DFT results

crystal; symmetry; system; lab value; theory; remark; result
cubic WSBr; F-43m; -; -; r²SCAN+rVV10; -; net magnetic moment 0.00 μB/atom
open-framework Si (Si24); Cmcm; -; Si (phase not stated): electron mass 0.19 m_e (smallest effective mass); r²SCAN, without spin-orbit coupling, over all directions; -; mean electron effective mass 0.32 m_e
TaPdPt2; I4/mmm; -; -; r²SCAN; -; "density 18.25 g/cm³; energy above competing phases 5 meV/atom; cohesive energy 6.58 eV/atom; states at Fermi level 0.34 per eV per atom"
orthorhombic MgMnB4; Pbam; -; -; r²SCAN; -; volume 8.7 Å³/atom
ScS; P63/mmc; (10-11) surface; -; r²SCAN+rVV10; -; work function 3.62 eV
CsIrTaO6; Imma; temperature: 300, mass of: Cs, mass: 60.0; -; Boltzmann equation in r²SCAN, with Cs's mass set to 60; without scattering by spins; "mean lattice thermal conductivity at 300 K by the Boltzmann equation in r2SCAN, with one element's mass changed 4.25 W/(m K); lattice thermal conductivity in its best direction at 300 K by the Boltzmann equation in r2SCAN, with one element's mass changed 4.54 W/(m K); lattice thermal conductivity in its worst direction at 300 K by the Boltzmann equation in r2SCAN, with one element's mass changed 3.80 W/(m K); ratio of the best direction's lattice thermal conductivity to the worst's at 300 K by the Boltzmann equation in r2SCAN, with one element's mass changed 1.20; mean lattice thermal conductivity with one isotope of each element at 300 K by the Boltzmann equation in r2SCAN, with one element's mass changed 4.25 W/(m K); lattice thermal conductivity along a at 300 K by the Boltzmann equation in r2SCAN, with one element's mass changed 3.80 W/(m K)"
orthorhombic Cs2PdP2; Cmcm; -; -; r²SCAN+rVV10; -; net magnetic moment 0.00 μB/atom
(SF3)(BF4); R3; (01-15) surface; -; r²SCAN+rVV10; -; surface energy 0.15 J/m2
tetragonal Ta3B2(111) slab; P4/mbm; -; -; r²SCAN; -; surface energy 3.47 J/m2
cubic Bi2MgTe4; Fd-3m; -; -; r²SCAN+rVV10; -; formation energy -0.42 eV/atom
rhombohedral Y2GeI2; R-3m; temperature: 900, carriers: electrons, doping: 19; -; AMSET, without screening, in r²SCAN with spin-orbit coupling; -; "mobility of electrons at 900 K by AMSET 16 cm²/(V s); Seebeck coefficient with 10¹⁹ electrons per cm³ at 900 K by AMSET -301 μV/K; peak power factor with electrons at 900 K by AMSET 29.2 μW/(cm K²)"
La3AlPo6; Cmc21; -; -; r²SCAN; -; "density 7.19 g/cm³; energy above competing phases 30 meV/atom; cohesive energy 4.07 eV/atom"
orthorhombic perovskite strontium zirconate; Pnma; -; -; r²SCAN; -; net magnetic moment 0.00 μB/atom
trigonal Nb2V; P-3m1; -; -; r²SCAN+D4; -; formation energy 0.05 eV/atom
orthorhombic ordered Hg0.25Zn0.75O(010) slab; Pmn2_1; -; -; r²SCAN; -; surface energy 0.80 J/m2
rhombohedral BiSc3Se6; R-3; -; -; HSE06; -; net magnetic moment 0.00 μB/atom